First-principles data

According to r2SCAN, fluorite-type MgF2 (space group Fm-3m) has a formation enthalpy of -3.70 eV/atom. Experiment gives MgF2 (P42/mnm) a formation enthalpy of -1123.4 kJ/mol (298 K). According to r2SCAN, tetragonal CsMg4As3 (space group P4/mmm) has a formation enthalpy of -0.83 eV/atom.